1. Zr4Ga2S (space group Pbam, orthorhombic): r2SCAN meta-GGA formation energy -0.8 eV/atom
2. BeSnAsP (space group I2_12_12_1, orthorhombic): r2SCAN meta-GGA formation energy -0.3 eV/atom